Calculated properties

At the r2SCAN level, CaTaSbO6 (space group P-31c, no. 163) (temperature: 300 K) shows a lattice thermal conductivity of 6.4 W/(m K), an isotopically pure lattice thermal conductivity of 6.4 W/(m K), a lattice thermal conductivity in 100 nm grains of 4.2 W/(m K), a lattice thermal diffusivity of 2.8 mm²/s, an isochoric heat capacity of 2.31 MJ/(m³ K) and a heat capacity weighted anharmonic linewidth percent of frequency of 1.6. According to r²SCAN with spin–orbit coupling, holes in YbMg2Sb2 (space group P-3m1) (remark: The undoped crystal's own electrons and holes change the coefficient by 10 μV/K or more up to 10²¹ per cm³ at 300 K, up to 10²¹ at 600 K and up to 10²¹ at 900 K, and the second set's often at heavier doping and lower temperature too. Those values, of which some even have their sign reversed, hang on the overlap, and on giving electrons and holes the same relaxation time. r2SCAN can close a real gap. HSE06 gives these bands a gap of 0.65 eV; The holes are so heavy that they may hop rather than move in bands, which the calculation assumes) has a Seebeck coefficient at 600 K (doping 1e+18 per cm³) of -76 μV/K, a Seebeck coefficient at 600 K (doping 1e+19 per cm³) of -76 μV/K, a Seebeck coefficient at 600 K (doping 1e+20 per cm³) of -78 μV/K and a Seebeck coefficient at 600 K (doping 1e+21 per cm³) of -88 μV/K. At the r2SCAN level, ScSeS (space group P-1) (at 600 K) shows a median free path (heat carriers) of 5.8 nm, a median speed (heat carriers) of 2.4 km/s and a median lifetime (heat carriers) of 2.4 ps. At the r²SCAN+rVV10 level, YBr3 (space group R-3, no. 148) shows an energy above hull of 0.0 meV/atom, a cohesive energy of 4.33 eV/atom and a density of 3.99 g/cm³. Measurements on it find a cohesive energy of 4.12 eV per atom (heats of formation) and a density of 3.95 g/cm³ (FeCl3 type). According to r²SCAN with spin–orbit coupling, electrons in ErNbO4 (space group C2/c) has a Seebeck coefficient at 600 K (doping 1e+18 per cm³) of -767 μV/K, a Seebeck coefficient at 600 K (doping 1e+19 per cm³) of -569 μV/K, a Seebeck coefficient at 600 K (doping 1e+20 per cm³) of -372 μV/K and a Seebeck coefficient at 600 K (doping 1e+21 per cm³) of -187 μV/K. At the r²SCAN with spin–orbit coupling level, BiPdSbO6 (space group P312) (remark: The undoped crystal's own electrons and holes change the coefficient by 10 μV/K or more up to 10¹⁹ per cm³ at 900 K, and the second set's often at heavier doping and lower temperature too. Those values hang on the gap, and on giving electrons and holes the same relaxation time. r2SCAN usually makes a gap too narrow. HSE06 gives these bands a gap of 1.62 eV) shows a undoped Seebeck coefficient with scattering by density of states (600 K) of -780 μV/K and a undoped Seebeck coefficient with scattering by density of states (900 K) of -523 μV/K. According to r2SCAN, 4H-Ag (remark: without LO-TO splitting) has a highest zone-center phonon of 164 cm⁻¹. At the r2SCAN level, jadeite (NaAlSi2O6) shows a rms displacement along one axis at 298 K (Na) of 0.101 Å, a rms displacement along one axis at 298 K (Al) of 0.061 Å, a rms displacement along one axis at 298 K (Si) of 0.057 Å and a rms displacement along one axis at 298 K (O) of 0.073 Å. At the r2SCAN level, Ba3Cu2O5 (space group Immm) shows a highest mode slope of 6.5 cm-1/GPa, a highest mode Gruneisen parameter of 1.28, a least Gruneisen parameter of modes from 50 cm-1 of 0.2 and a bulk modulus of 97 GPa. At the r2SCAN level, CaAl2As2O7 (space group R32, no. 155) shows a mean electronic permittivity of 3.00, a mean static permittivity of 6.9, a mean polar phonon of 62 meV and a mean phonon of 51 meV. At the HSE06 level, Pb4SeBr6 (space group Imm2, no. 44) shows an electronic permittivity of 5.98, a refractive index of 2.45, a birefringence of 0.112, a reflectance below the gap of 0.176 and an electronic polarisability of 50.2 Å³ per formula unit. At the r2SCAN level, NiZr2S4 (space group Cm, no. 8) shows a non-polar reference's energy above the crystal of 188 meV/atom.